{"compound": "gaseous Pd(MeCp)(allyl)⁻", "system": "doublet, rearranged, anion of: (allyl)(methylcyclopentadienyl)palladium", "method": "ωB97X-D3(BJ)", "stockholder (Hirshfeld) charge on Pd [e]": 0.50, "Hirshfeld ρs(Pd)": 0.48}